formula  symmetry  case  theory  remark  result
bare aluminum (111) substrate  -  band of the symmetric C-H stretch of CH3 bonded to Si (3 modes per cell) at the reacting site after the step SiMe3(NMe2) → SiMe3* + NMe2*, A_cell = 1.1 nm²  r²SCAN+rVV10  such values missed their lab check in r2SCAN+rVV10; the product may have lower forms  ω_harm (lowest mode of the band) 2986 cm-1; highest harmonic frequency in the band 3002 cm-1
amorphous In-Ga-Zn oxide (In:Ga:Zn = 1:3:6)  -  Ga atom (neighbours O at 1.80, 1.82 and 1.84 Å; nearest metal Zn at 2.66 Å; 2.26 Å from the defect) at an O vacancy holding one H (charge 0; as H on metal; the missing O was bonded to 2 Ga and 1 Zn; nearest metals Ga at 1.7 Å, Zn at 2.0 Å, Ga at 2.3 Å, Zn at 3.2 Å and Ga at 3.3 Å)  LAK on r²SCAN geometries  not checked against measurements; a learned potential made the glass; the isotropic part lacks core polarization; this form is never the stable one in HSE06  isotropic ⁶⁹Ga hyperfine interaction A_iso 622 MHz; smallest-magnitude principal value of the ⁶⁹Ga hyperfine tensor 560 MHz; intermediate-magnitude ⁶⁹Ga A-tensor principal component 566 MHz; largest-magnitude principal component of the gallium-69 hyperfine interaction 740 MHz
diamond cubic Si  Fd-3m  S on Si's site next to Sn on Si's site, charge +1, spin 1/2, about C3v symmetry, nucleus: Si with 4 Si at 2.35 to 2.37 Å, 3.76 Å from the atom with the most spin, mean of 6 alike  DD-PBE0 on HSE06 geometries  probably depends on the cell's size; the isotropic part lacks core polarization  isotropic ²⁹Si hyperfine parameter A_iso -13.8 MHz; ²⁹Si anisotropic hyperfine parameter b (with A∥ = a + 2b) -0.81 MHz
the reaction CH2NH* → CH2N* + H* on Al/Ru-terminated RuAl(110)  -  -  RPBE//rev-vdW-DF2  -  activation barrier relative to the adsorbed reactant 0.68 eV; apparent activation energy relative to the gas-phase reactant -0.36 eV
Ti replacing Co at the Σ = 3 (112)[1-10] symmetrical tilt grain boundary in C1 (fluorite) CoSi2  -  GB solute coverage = 2.89 atoms nm⁻²  PBEsol + Landauer transport  the same calculation in r2SCAN missed its lab check on pure metals' clean boundaries; may not be converged  ΔγGB (specific resistance change from the clean GB) 0.28 fΩ m²; RA 1.88 fΩ m²; mean electron reflection probability 60.6 %; area-normalized Landauer conductance 0.3219 ×10¹⁵ S/m²
rutile GeO2  -  Cu_Ge center, charge state -2, total spin 1/2, point group close to C2h  r²SCAN on HSE06 geometries  -  total spin population on the Cu atoms 0.75 electrons; total spin population on the Ge atoms -0.01 electrons; total spin population on the O atoms 0.27 electrons
hydroxylated (0001) surface of wurtzite ZnO with 5.6 bridging OH groups per nm²  -  C atom (in C6H15InN; bonded to 2 H, N and C) of the adsorbed product of the step O-H* + InMe2(dmp) → O-InMe(dmp)* + CH4 (dmp = 3-dimethylaminopropyl), coverage = 0.92/nm2  PBEsol ΔSCF on r²SCAN+rVV10 geometries  not checked against measurements; the slab has an unscreened polarization field; the product may have lower forms  core-level C 1s binding-energy shift (relative to C bonded to 2 H, N and C in gaseous InMe2(dmp)) -2.07 eV
MoCl4* → MoCl3* + Cl* on Mo(321) precovered with 12.6 NH/nm²  -  lateral cell area: 1.11 nm²  rev-vdW-DF2  this method missed its lab check on clean surfaces' barriers; it may split as it lands  activation barrier relative to the adsorbed reactant 0.93 eV